Simulation summary

Crystal, Case, Functional, Remark, Result
CoAl in contact with ZnS (110), -, r²SCAN with HSE06 band edges, this method failed a lab check: a barrier's change between two contacts on one III–V crystal; this method failed a lab check: a barrier's change between two nitrides or other such compounds on Si or Ge, electron injection barrier 1.51 eV; hole injection barrier 1.85 eV
single-layer SnS in contact with TiN (110), -, r²SCAN+rVV10 with HSE06 band edges, "the sheet didn't stay whole; this method failed a lab check: a barrier's change between two contacts, against spectra", electron injection barrier 1.248 eV; hole injection barrier 0.889 eV
In substituting for Ga at the As-terminated ErAs(001)/GaAs(001) interface, 1.56×10¹⁴ per cm², DFT-HSE06, the Fermi level reaches a band edge; a coarse k-mesh; an idealized interface; the same calculation in r2SCAN failed its lab check on Si and Ge, ΔΦBn (doped − undoped) 0.01 eV
Nb3In on amorphous HfO2, -, r²SCAN with HSE06 band edges, a learned potential made the glass; doubtful, hole injection barrier 4.067 eV